First-principles data

* an isolated pair of neutral Ir and Pb atoms, lowest electronic state found, relative to the separate atoms: scalar-relativistic ωB97M-V (remark: not checked against measurements; lacks spin-orbit coupling, which matters here) interaction energy at a separation of 1.2 Å 155.4 eV, interaction energy at a separation of 1.3 Å 100.9 eV, interaction energy at a separation of 1.4 Å 65.48 eV, interaction energy at a separation of 1.5 Å 41.52 eV, interaction energy at a separation of 1.6 Å 25.78 eV, interaction energy at a separation of 1.8 Å 8.652 eV
* isolated neutral H–Ni atom pair, lowest potential curve found, separated-atom asymptote set to zero: scalar-relativistic CCSD(T) (remark: not checked against measurements; less sure, as one determinant describes the pair poorly) interaction energy at a separation of 1.1 Å -0.952 eV, interaction energy at a separation of 1.2 Å -1.758 eV
* an isolated pair of neutral Cd and Te atoms, lowest electronic state found, relative to the separate atoms: scalar-relativistic Hartree-Fock (remark: not checked against measurements) interaction energy at a separation of 0.8 Å 716.0 eV, interaction energy at a separation of 0.9 Å 459.9 eV, interaction energy at a separation of 1 Å 294.4 eV, interaction energy at a separation of 1.1 Å 187.2 eV, interaction energy at a separation of 1.2 Å 119.9 eV, interaction energy at a separation of 1.3 Å 77.78 eV
* an isolated pair of neutral S and Br atoms, lowest electronic state found, relative to the separate atoms: scalar-relativistic r²SCAN (remark: not checked against measurements) interaction energy at a separation of 0.2 Å 10457.6 eV, interaction energy at a separation of 0.25 Å 6433.6 eV, interaction energy at a separation of 0.3 Å 4173.7 eV, interaction energy at a separation of 0.35 Å 2852.8 eV, interaction energy at a separation of 0.4 Å 2043.8 eV, interaction energy at a separation of 0.45 Å 1512.8 eV
* isolated neutral O–Ca atom pair, lowest potential curve found, separated-atom asymptote set to zero: scalar-relativistic LDA (remark: not checked against measurements) interaction energy at a separation of 0.35 Å 1023.0 eV, interaction energy at a separation of 0.4 Å 744.8 eV, interaction energy at a separation of 0.45 Å 558.9 eV, interaction energy at a separation of 0.5 Å 422.0 eV, interaction energy at a separation of 0.6 Å 233.5 eV, interaction energy at a separation of 0.7 Å 127.0 eV
* isolated neutral Ar–Ni atom pair, lowest potential curve found, separated-atom asymptote set to zero: scalar-relativistic ωB97M-V (remark: not checked against measurements) interaction energy at a separation of 0.2 Å 9517.9 eV, interaction energy at a separation of 0.25 Å 5930.4 eV, interaction energy at a separation of 0.3 Å 3831.6 eV, interaction energy at a separation of 0.35 Å 2565.8 eV, interaction energy at a separation of 0.4 Å 1789.6 eV, interaction energy at a separation of 0.45 Å 1298.1 eV
* an isolated pair of neutral He and Nb atoms, lowest electronic state found, relative to the separate atoms: scalar-relativistic LDA (remark: not checked against measurements) interaction energy at a separation of 2.2 Å -0.094 eV
* isolated neutral He–B atom pair, lowest potential curve found, separated-atom asymptote set to zero: scalar-relativistic MP2 (remark: not checked against measurements) interaction energy at a separation of 0.05 Å 2223.1 eV, interaction energy at a separation of 0.07 Å 1445.4 eV, interaction energy at a separation of 0.1 Å 892.0 eV, interaction energy at a separation of 0.125 Å 650.5 eV, interaction energy at a separation of 0.15 Å 497.5 eV, interaction energy at a separation of 0.2 Å 318.2 eV
* isolated neutral Rb–Mo atom pair, lowest potential curve found, separated-atom asymptote set to zero: scalar-relativistic r²SCAN (remark: not checked against measurements; the basis may hold a barely bound electron too tightly) interaction energy at a separation of 0.35 Å 6435.6 eV
* isolated neutral Br–Xe atom pair, lowest potential curve found, separated-atom asymptote set to zero: scalar-relativistic PBE0 (remark: not checked against measurements) interaction energy at a separation of 2.2 Å 3.046 eV, interaction energy at a separation of 2.4 Å 1.276 eV, interaction energy at a separation of 2.6 Å 0.441 eV, interaction energy at a separation of 2.8 Å 0.082 eV, interaction energy at a separation of 3 Å -0.049 eV
* an isolated pair of neutral Cu and Se atoms, lowest electronic state found, relative to the separate atoms: scalar-relativistic ωB97M-V (remark: not checked against measurements) interaction energy at a separation of 2 Å -2.436 eV
* isolated neutral Rh–W atom pair, lowest potential curve found, separated-atom asymptote set to zero: scalar-relativistic LDA (remark: not checked against measurements; lacks spin-orbit coupling, which matters here) interaction energy at a separation of 1.8 Å -4.237 eV, interaction energy at a separation of 2 Å -5.964 eV
* an isolated pair of neutral Zn and Ba atoms, lowest electronic state found, relative to the separate atoms: scalar-relativistic PBE0 (remark: not checked against measurements) interaction energy at a separation of 1.3 Å 51.65 eV, interaction energy at a separation of 1.4 Å 35.62 eV, interaction energy at a separation of 1.5 Å 24.84 eV, interaction energy at a separation of 1.6 Å 17.53 eV, interaction energy at a separation of 1.8 Å 9.086 eV, interaction energy at a separation of 2 Å 4.943 eV
* isolated neutral Be–I atom pair, lowest potential curve found, separated-atom asymptote set to zero: scalar-relativistic Hartree-Fock (remark: not checked against measurements) interaction energy at a separation of 0.45 Å 655.3 eV, interaction energy at a separation of 0.5 Å 499.2 eV, interaction energy at a separation of 0.6 Å 296.6 eV, interaction energy at a separation of 0.7 Å 181.6 eV, interaction energy at a separation of 0.8 Å 116.1 eV, interaction energy at a separation of 0.9 Å 77.24 eV
* isolated neutral Rb–Ir atom pair, lowest potential curve found, separated-atom asymptote set to zero: scalar-relativistic LDA (remark: not checked against measurements) interaction energy at a separation of 0.35 Å 9652.4 eV, interaction energy at a separation of 0.4 Å 6640.3 eV, interaction energy at a separation of 0.45 Å 4673.7 eV, interaction energy at a separation of 0.5 Å 3315.1 eV, interaction energy at a separation of 0.6 Å 1751.6 eV, interaction energy at a separation of 0.7 Å 1003.1 eV
* isolated neutral Zn–Zr atom pair, lowest potential curve found, separated-atom asymptote set to zero: scalar-relativistic Hartree-Fock (remark: not checked against measurements) interaction energy at a separation of 2.2 Å 1.734 eV, interaction energy at a separation of 2.4 Å 0.778 eV, interaction energy at a separation of 2.6 Å 0.317 eV
* an isolated pair of neutral Li and Pt atoms, lowest electronic state found, relative to the separate atoms: scalar-relativistic PBE0 (remark: not checked against measurements) interaction energy at a separation of 0.125 Å 9658.4 eV, interaction energy at a separation of 0.15 Å 6858.4 eV, interaction energy at a separation of 0.2 Å 3786.2 eV, interaction energy at a separation of 0.25 Å 2312.9 eV, interaction energy at a separation of 0.3 Å 1518.6 eV, interaction energy at a separation of 0.35 Å 1039.4 eV
* an isolated pair of neutral Zn and Hg atoms, lowest electronic state found, relative to the separate atoms: scalar-relativistic PBE0 (remark: not checked against measurements) interaction energy at a separation of 1.4 Å 34.94 eV, interaction energy at a separation of 1.5 Å 22.87 eV, interaction energy at a separation of 1.6 Å 15.04 eV, interaction energy at a separation of 1.8 Å 6.558 eV, interaction energy at a separation of 2 Å 2.874 eV, interaction energy at a separation of 2.2 Å 1.250 eV
* an isolated pair of neutral Be and Mn atoms, lowest electronic state found, relative to the separate atoms: scalar-relativistic LDA (remark: not checked against measurements) interaction energy at a separation of 0.35 Å 612.8 eV, interaction energy at a separation of 0.4 Å 434.2 eV, interaction energy at a separation of 0.45 Å 318.2 eV, interaction energy at a separation of 0.5 Å 238.6 eV, interaction energy at a separation of 0.6 Å 137.3 eV, interaction energy at a separation of 0.7 Å 78.45 eV
* an isolated pair of neutral Sc and Pd atoms, lowest electronic state found, relative to the separate atoms: scalar-relativistic ωB97M-V (remark: not checked against measurements) interaction energy at a separation of 1.2 Å 43.06 eV, interaction energy at a separation of 1.3 Å 26.09 eV, interaction energy at a separation of 1.4 Å 15.21 eV, interaction energy at a separation of 1.5 Å 8.389 eV, interaction energy at a separation of 1.6 Å 4.184 eV, interaction energy at a separation of 1.8 Å 0.116 eV
* Be + Be system (two neutral atoms in free space), lowest potential curve found, separated-atom asymptote set to zero: scalar-relativistic LDA (remark: not checked against measurements) interaction energy at a separation of 0.25 Å 327.1 eV, interaction energy at a separation of 0.3 Å 226.9 eV, interaction energy at a separation of 0.35 Å 161.4 eV, interaction energy at a separation of 0.4 Å 117.5 eV, interaction energy at a separation of 0.45 Å 87.41 eV, interaction energy at a separation of 0.5 Å 66.56 eV
* isolated neutral Li–Sb atom pair, lowest potential curve found, separated-atom asymptote set to zero: scalar-relativistic MP2 (remark: not checked against measurements) interaction energy at a separation of 0.35 Å 893.4 eV, interaction energy at a separation of 0.4 Å 636.7 eV, interaction energy at a separation of 0.45 Å 469.9 eV, interaction energy at a separation of 0.5 Å 357.3 eV, interaction energy at a separation of 0.6 Å 217.2 eV, interaction energy at a separation of 0.7 Å 134.0 eV
* isolated neutral Mg–Ta atom pair, lowest potential curve found, separated-atom asymptote set to zero: scalar-relativistic Hartree-Fock (remark: not checked against measurements; lacks spin-orbit coupling, which matters here) interaction energy at a separation of 2.6 Å 0.291 eV
* an isolated pair of neutral Sr and La atoms, lowest electronic state found, relative to the separate atoms: scalar-relativistic Hartree-Fock (remark: not checked against measurements) interaction energy at a separation of 1.4 Å 68.44 eV, interaction energy at a separation of 1.5 Å 49.23 eV, interaction energy at a separation of 1.6 Å 35.83 eV, interaction energy at a separation of 1.8 Å 19.06 eV, interaction energy at a separation of 2 Å 10.23 eV, interaction energy at a separation of 2.2 Å 5.543 eV